Calculations on trigonal Ge₂SbGaTe₂Se₃ [P3m1, trigonal] with LDA (remark: doubtful: it includes the strain energy of another functional's geometry) yield an E_mix (ref. Ge₂SbGaTe₅ and Ge₂SbGaSe₅, both P3m1) of 17.02 meV/atom.